aqueous-phase [Pt(SO₄)(OH)(H₂O)₂]−, square planar, singlet, ligand bound by 1 sulfuryl O; ligand, in any protonation state: sulfate
functional: B3LYP-D4/C-PCM with 12 explicit outer waters
mean bond length from Pt to the ligand's sulfuryl O: 2.045 Å
mean bond length from Pt to hydroxide: 2.007 Å
mean bond length from Pt to water: 2.069 Å
number of hydrogen bonds donated to the outer waters: 4
number of hydrogen bonds accepted from the outer waters: 8

4H-silicon carbide (P6₃mc, no. 186), vanadium on the Si site next to B on the Si site, in its lowest form at each charge
functional: DFT-HSE06
remark: not checked against measurements
relaxation volume (charge 0): -4.8 Å³
slope of the formation energy with tensile biaxial strain in the (001) plane (charge 0): 110 meV/%
slope of the formation energy with tensile strain under uniaxial stress along [100] (charge 0, minimum over orientations): 37 meV/%
slope of the formation energy with tensile strain under uniaxial stress along [100] (charge 0, maximum over orientations): 47 meV/%

alpha-Al2O3 (R-3c), Pb on Al's site, charge 0, spin 1/2, about C3 symmetry, nucleus: O with 3 Al at 1.84 to 1.96 Å and 1 Pb at 2.33 Å, 2.33 Å from the atom with the most spin, mean of 3 alike
functional: r2SCAN on HSE06 geometries
quadrupole coupling eQVzz/h of ¹⁷O: 2.06 MHz
net spin on the atom (in its Voronoi cell): 0.046 electrons

amorphous oxide of In and Ga in the atomic ratio 1:5, In atom (bonded to 6 O at 2.05 to 2.65 Å), defect-free, quenched sample 5
functional: LAK on r2SCAN geometries
remark: such values missed their lab check, which had only other elements; a learned potential made the glass
quadrupole coupling C_Q of ¹¹⁵In: 391 MHz

polar orthorhombic (Pca21) HfO2 with Ce on 12.5% of the cation sites, (001) film at +2% biaxial strain, one quasi-random Hf28Ce4O64 cell, uniform polarization reversal with the polar and spacer layers swapping roles
functional: r2SCAN+rVV10
volume per cation site (at the transition state): 35.30 Å³
theoretical band gap (at the transition state): 2.31 eV

α-cristobalite SiO₂(101) with 4.9 single silanols per nm² after addition of 1.2 HF per nm², recoil ejection of H2O from the surface, kick along the outward normal to the group H2O as a whole, which has no covalent bonds to the surface and whose H lies 0.12 Å below the highest atom, 1.63 nm² cell at 0 K
functional: PBEsol on r2SCAN geometries
remark: not checked against measurements
frozen-atom removal energy (to take neutral H2O far away with every atom frozen): 0.92 eV

indium gallium zinc oxide (R3m, no. 160), Pt on the Ga site, ordered model, charge -1, Pt relaxed off the site, no free-carrier scattering, 1e20 defects/cm³, averaged over directions
functional: HSE06 (partly with r2SCAN force constants) + T-matrix and Boltzmann transport
remark: the same calculation in r2SCAN missed its lab check on dopants that give free carriers; the defect's scattering is probably a little low; the real, disordered material conducts heat much less well; probably a little high, from the phonon mesh
reduction of the lattice thermal conductivity at 300 K: 28 %
added thermal resistivity at 300 K: 16 m K/kW

clean In₀.₅Ga₀.₅As(110) surface, I atom (in H2ISi; bonded to Si) of reacted SiH2I2 (split into H2ISi (on As) and I (on In)), coverage 0.69 per nm²
functional: PBEsol ΔSCF on r2SCAN+rVV10 geometries
remark: its lab check passed, but had no case like this; the alloy is an ordered stand-in; other products may be lower
core-level I 3d5/2 binding energy (from the vacuum level of the adsorbate-free surface, calibrated to one measured line): 625.24 eV

ZrO₂ (amorphous), reaction Zr-O + H2S → Zr-SH + H-O of one molecule with one Zr-O bond, at one 2.23 Å bond picked for a low transition state, with the attacked Zr bonded to 6 O, and the leaving O to 4 Zr at angles of 96°, 100° and 121° to the bond
functional: r2SCAN on r2SCAN+rVV10 geometries
remark: not checked against measurements; a learned potential made the glass; other bonds change too; the search is unsure in glasses with a metal
energy of the molecule beside the bond before it reacts (relative to the free gas and the empty glass): 1.31 eV

gas-phase reaction Hf(CH3O)(MeCp)2(CH3) + cyclo[OSiH2OSiH2OSiH2] → Hf(OSiH2OSiH2OSiH2OCH3)(MeCp)2(CH3), second reactant: a molecular model of a siloxane ring of three Si; surface modeled: silica
functional: ωB97X-D3(BJ)
reaction entropy at 298 K and 1 bar: -168.1 J/(mol K)
zero-point contribution to the reaction enthalpy: 5.0 kJ/mol

amorphous Si₄₀O₄₀N₁₈C₁₀H₁₄ cell representing SiOCN with 11 at.% H, reaction Si-N + H2S → Si-SH + H-N of one molecule with one Si-N bond, at one 1.74 Å bond picked as typical, with the attacked Si bonded to 2 O and 2 N, and the leaving N to 3 Si at angles of 107° and 124° to the bond
functional: rev-vdW-DF2 on r2SCAN+rVV10 geometries
remark: the same calculation in r2SCAN+rVV10 missed its lab check on reaction energies; the glass is a bond-switching model
reaction energy (from the free gas and the empty glass, negative if favourable): 1.78 eV

a shorted capacitor of polar (Pca21) ZrO2 (001) between C-ended TiC(111) electrodes, 8 cation planes thick, rock-salt TiC strained to fit the film, single domain, polarization counted from cubic fluorite, polarity named as it started, at the interface that the polarization points away from
functional: r2SCAN+rVV10
remark: not checked against measurements; the film didn't stay uniform, so its phase and any polarization are only the starting ones; an electrode reconstructed; an interface reacted; the film reconstructed here
areal density of contacts from the film's Zr to the electrode's C: 17.5 per nm²
shortest length of contacts from the film's Zr to the electrode's C: 2.29 Å
mean length of contacts from the film's Zr to the electrode's C: 2.57 Å
areal density of contacts from the film's Zr to the electrode's Ti: 15.0 per nm²
shortest length of contacts from the film's Zr to the electrode's Ti: 3.56 Å
mean length of contacts from the film's Zr to the electrode's Ti: 3.76 Å

the reaction SiN(CH3)2* + H* → HN(CH3)2* + Si* on Si-terminated HfSi(210) (axes b < c < a)
functional: r2SCAN+rVV10//rev-vdW-DF2
remark: not checked against measurements
reaction energy (each species adsorbed separately): -0.19 eV

surface reaction SiH₃N(CH₃)₂_ad → SiH₂N(CH₃)₂_ad + H_ad on Si-terminated TaSi₂(101̄2) in the presence of 17.7 coadsorbed Ta per nm², 1.53 nm² cell
functional: RPBE//rev-vdW-DF2
remark: the layer has a lower arrangement that the search missed
energy of the transition state relative to the gas-phase reactant: -2.41 eV

vapor-phase ligand metathesis of WH₂Br₃ with AlH₃ giving WH₃Br₂ and AlH₂Br
functional: PBE0-D3(BJ)//ωB97X-D3(BJ)
remark: not checked against measurements; the saddle lies below the separated products; strong spin-orbit coupling is left out
activation enthalpy at 298 K (from separated reactants, doublet path): -113.3 kJ/mol

thermal ALD of RuAl on Al/Ru-terminated RuAl(110) from Ru(tmm)(CO)3, then AlH3(N(CH3)3), doses: 10 Pa for 2 s then 100 Pa for 10 s, with 5 s purges, tmm: trimethylenemethane
functional: a mean-field microkinetic model on rev-vdW-DF2 (worse than guessing on published processes)
remark: this model missed its lab check; the model has no sink for the precursor's carbon, so any that stays limits growth; the cycles deposit an excess of the co-reactant's metal, off the film's composition, with solid C favoured; the co-reactant alone keeps depositing its own metal
net Al growth per cycle (200 °C): 1.1e+07 atoms/nm²
net Ru growth per cycle (200 °C): 1.1 atoms/nm²

perovskite BaTiO3 with 1 Mg for Ti and 1 O vacancy in 8 formula units, lowest arrangement found, stress-free, space group Cm
functional: r2SCAN+rVV10
remark: not checked against measurements
effective coordination number of Ti: 5.2
largest displacement of Ti from its ideal site: 0.19 Å
mean bond length of Mg: 2.043 Å
shortest bond of Mg: 1.954 Å
effective coordination number of Mg: 4.9
largest displacement of Mg from its ideal site: 0.16 Å

zircon-type hafnium silicate, Ti on the Hf site next to Al on the Si site, charge +1, spin 1, about C1 symmetry, nucleus: O with 1 Al at 1.76 Å, 1 Ti at 1.95 Å and 1 Hf at 2.81 Å, 2.89 Å from the atom with the most spin
functional: PBEsol on HSE06 geometries
isotropic ¹⁷O hyperfine coupling a: -19.0 MHz
axial ¹⁷O hyperfine coupling b (A∥ = a + 2b): -34.5 MHz
quadrupole coupling eQVzz/h of ¹⁷O: -7.02 MHz
net spin on the atom (in its Voronoi cell): 0.545 electrons

wurtzite Al₀.₆₇Sc₀.₃₃N(0001) thin-film capacitor with its top and bottom Pt(111) electrodes shorted together, 8 cation planes thick, ordered alloy with zigzag chains of the rarer cation, fcc Pt strained to fit the film, single domain, with In in place of all the outermost cations at its top interface, polarized away from the top interface, planes counted from the interface that the polarization points away from
functional: r2SCAN+rVV10
remark: not checked against measurements; an interface reacted
density of states at the Fermi level in cation plane 7: 0.011 per eV per cation
density of states at the Fermi level in cation plane 8: 0.018 per eV per cation

bare (111)-oriented aluminum surface, surface Al atom (bonded to 3 Al, and to C and Zn of the adsorbate; 1.7 Å above the adsorbate-free surface's top heavy atom) beside the adsorbed product of the step ZnEt* → Zn* + Et* (earlier: ZnEt2 dissociates at its bond to Et), coverage 0.91 per nm²
functional: PBEsol ΔSCF on r2SCAN+rVV10 geometries
remark: its lab check passed, but had no case like this; the product may have lower forms
core-level Al 2p3/2 binding energy (from the Fermi level, calibrated to one measured line): 72.43 eV
core-level Al 2p3/2 binding-energy shift (relative to the substrate's own line): -0.21 eV

vacuum-separated Hf₀.₅Zr₀.₅O₂ (011) slab containing 8 cation planes and constructed from the antipolar orthorhombic structure (space group Pbca), indexed on a 10.0 × 5.2 × 5.1 Å cell, Hf and Zr in alternate planes, with 6 H2O taken up on each face per 73 Å² cell
functional: r2SCAN+rVV10
remark: not checked against measurements; some molecules are loosely bound and turn easily; sensitive to the arrangement of H
effective coordination number in cation layer 7 (counted from the face with the higher vacuum level): 6.8
effective coordination number in cation layer 8 (counted from the face with the higher vacuum level): 6.5

amorphous Ga-Zn oxide (Ga:Zn = 1:5), O atom (bonded to 1 Ga and 2 Zn; 3.37 Å from the defect) at an O vacancy (charge 0; the missing O was bonded to 1 Ga and 2 Zn; nearest metals Ga at 1.5 Å, Zn at 1.5 Å, Zn at 1.8 Å, Ga at 3.1 Å and Zn at 3.2 Å)
functional: DFT-r2SCAN
remark: such values missed their lab check; a learned potential made the glass
quadrupole coupling C_Q of ¹⁷O: 4.75 MHz
field-gradient asymmetry η: 0.38

(1̄11) surface of monoclinic HfO₂, hydroxylated with 2.3 terminal and 2.3 bridging OH per nm², reaction O-H* + GeI4 → O-GeI3* + HI (first ligand exchange), 1.31 nm² cell
functional: HSE06-D3(BJ)//r2SCAN+rVV10
remark: r2SCAN+rVV10 missed its lab check on barriers; the saddle may be that of another motion
activation barrier (from an intermediate): 0.44 eV
transition-state energy (relative to the separated reactants): -1.12 eV
reverse barrier (from an intermediate): 0.54 eV
overall barrier (largest rise from any state to a later one, desorption included): 1.03 eV

amorphous oxide of In and Zn in the atomic ratio 1:1, O atom (bonded to 3 In and 1 Zn; 2.93 Å from the defect) at an O vacancy holding two H (charge +2; as one H on metal and a hydroxyl; the missing O was bonded to 2 In and 2 Zn; nearest metals Zn at 1.9 Å, In at 2.1 Å, Zn at 2.6 Å, In at 3.0 Å and In at 3.6 Å)
functional: LAK on r2SCAN geometries
remark: such values missed their lab check; a learned potential made the glass
quadrupole coupling C_Q of ¹⁷O: -2.14 MHz

(2×1) Si(100) with one bromine atom chemisorbed on each atom of the surface dimers, etch step (*Si)2(*SiBr)SiBr + H2O(g) → (*Si)2(*SiBr)Si(OH) + HBr(g) (H2O replacing Br), 1.18 nm² cell
functional: r2SCAN+rVV10
remark: the saddle covers only a later part of the step; the saddle may be that of another motion
change in the cell's outward dipole (at the transition state, from the surface before the step): 0.00 e Å
Hirshfeld charge of the reacting Si atom (at the transition state): 0.16 e
Hirshfeld charge of the reacting Br atom (at the transition state): -0.13 e
Hirshfeld charge of the reacting O atom (at the transition state): -0.24 e
Hirshfeld charge of the reacting H atom (at the transition state): 0.04 e

bare InP(110), intact adsorbed H2O2, coverage 0.68 per nm²
functional: r2SCAN on r2SCAN+rVV10 geometries
remark: at best metastable, as a reacted form is lower
shift of the vacuum level by the adsorbate (relative to the adsorbate-free surface): 0.15 eV

the reaction MeCpH* → (MeCp)* + H* on Si-terminated ZrSi2(021) (axes c < a < b), MeCpH: 1-methylcyclopentadiene
functional: RPBE//rev-vdW-DF2
remark: not checked against measurements
reaction energy (each species adsorbed separately): -0.29 eV

elementary step Si₃H₈* → SiH₃SiHSiH₃* + H* on the F-precovered (5.1 per nm²) Si-terminated PtSi(011) surface, axes b < a < c, 1.58 nm² cell
functional: harmonic transition-state theory on r2SCAN+rVV10//rev-vdW-DF2
remark: the same calculation in rev-vdW-DF2 missed its lab check on clean surfaces' barriers; any barrier to entering the layer is left out
log10 of the reaction probability per collision from the gas (300 °C, if the layer doesn't block it): -3.4

reaction AlH(iPr-amd)* → AlH* + iPr-amd* on Al/Cu-terminated θ-CuAl2(101), iPr-amd: N,N'-diisopropylacetamidinate
functional: RPBE//rev-vdW-DF2
remark: this method puts whole depositions too far uphill
reaction energy (each species adsorbed separately): 0.95 eV

gaseous TeOBr2, name: dibromooxotellurium
functional: binary-encounter-Bethe (BEB) theory on Hartree-Fock orbitals with an ωB97M-V threshold
remark: this method missed its lab check
peak total electron-impact ionization cross section: 12.7 Å²

Si-doped layered hexagonal Al₀.₇₅Sc₀.₂₅N with charge-compensating cation vacancies (Si on 6.25%, vacancies on 2.08% of cation sites), layers held flat, clamped to the wurtzite phase's (0001) plane at +1% biaxial strain, one quasi-random Al32Sc12Si3N48 cell
functional: DFT-r2SCAN
remark: not checked against measurements
lattice constant a: 3.248 Å
lattice constant c: 4.458 Å

carbon (Fd3̄m, no. 227), N on a lattice site next to N on a lattice site, charge +1, spin 1/2, about D3d symmetry, nucleus: C with 4 C at 1.53 to 1.54 Å, 2.92 Å from the atom with the most spin, mean of 6 alike
functional: r2SCAN on HSE06 geometries
net spin on the atom (in its Voronoi cell): 0.000 electrons